DFT results

Formula	System	Method	Remark	Result
an isolated pair of neutral Cd and Os atoms	lowest electronic state found, head-on collision, by centre-of-mass energy	scalar-relativistic ωB97M-V	not checked against measurements; lacks spin-orbit coupling, which matters here	turning-point distance for a collision energy of 1 eV 2.254 Å; turning-point distance for a collision energy of 3 eV 2.059 Å; turning-point distance for a collision energy of 10 eV 1.797 Å; turning-point distance for a collision energy of 30 eV 1.528 Å; turning-point distance for a collision energy of 100 eV 1.232 Å
a-SiO2 with an OH site density of 4.1 sites/nm²	(cyclopentadienyl)tris(dimethylamido)hafnium adsorbed on a full inhibitor layer of butyl(dimethylamino)dimethylsilane (bound by SiMe2(nBu)(NMe2) + H* → SiC6H15* + C2H7N; 2.1 per nm²), less one molecule per cell,, slab cell with a surface area of 1.45 nm²	ωB97M-V//r2SCAN+rVV10	not checked against measurements; one patch of a glass that a learned potential made; the slab has a lower form	E_ads of the molecule (negative = bound) -1.08 eV